Simulation summary

compound & space group & theory & result \\
\hline
EuMg(CO3)2 & R-3 & r²SCAN & electron mass (in the ab plane) 1.1 m_e; electron mass (along c) 1.2 m_e \\
C$_{20}$H$_{18}$CdN$_{2}$O$_{10}$ & P-1 & r2SCAN+rVV10 & elastic constant (C44) 3.5 GPa; elastic constant (C55) 7.6 GPa; elastic constant (C66) 14.2 GPa; elastic constant (C14) 3.4 GPa; elastic constant (C15) -3.0 GPa; elastic constant (C16) -20.0 GPa \\
LaPd$_{12}$ & I4/mmm & r²SCAN & reflectance (450 nm) 55 %; reflectance (550 nm) 59 %; reflectance (633 nm) 60 %; reflectance (650 nm) 61 % \\
K$_{2}$Na$_{2}$NpS$_{4}$ & C2/m & r2SCAN+rVV10 & electrons per atom (filled shells, K 3p) 6.0; band centre from the valence band top (filled shells, K 3p) -13.25 eV; electrons per atom (filled shells, Np 6d) 2.3; electrons per atom (filled shells, Np 5f) 3.9; band centre from the valence band top (filled shells, Np 5f) -0.63 eV; electrons per atom (filled shells, S 3p) 5.0 \\
NbSe$_{2}$Br$_{2}$ & P-1 & r2SCAN+rVV10 & field gradient Vzz (Nb) 7.26 ×10²¹ V/m²; field gradient's asymmetry (Nb) 0.37; quadrupole coupling size (Nb) 56.1 MHz; highest NQR line (Nb) 9.26 MHz \\
Sr$_{3}$Au$_{8}$In$_{3}$ & C2/m & r²SCAN & bulk modulus 69 GPa \\
La$_{4}$PtAg$_{2}$In & R-3m & r²SCAN & nearest neighbours (La–Pt) 2.98 Å; nearest neighbours (La–Ag) 3.15 Å; nearest neighbours (La–In) 3.41 Å \\
CsAu$_{2}$PS$_{4}$ & I222 & r2SCAN+rVV10 & volume 27 Å³ per atom \\